Calculated properties

At the HSE level, a P–C defect pair (P_Si–C_i) in 4H-SiC (P63mc, #186) (4H polytype, charge 0, spin 1/2, on the hexagonal site of Si, about Cs symmetry, nucleus: C with 1 P at 1.80 Å and 3 Si at 1.88 to 1.93 Å, 2.84 Å from the atom with the most spin, mean of 2 alike) shows a smallest-magnitude principal value of the ¹³C hyperfine tensor of 29.1 MHz, a ¹³C hyperfine tensor eigenvalue with the second-largest absolute value of 29.4 MHz, a principal ¹³C hyperfine coupling constant of largest magnitude of 38.1 MHz and a core contribution to A_iso(¹³C) of -2.17 MHz.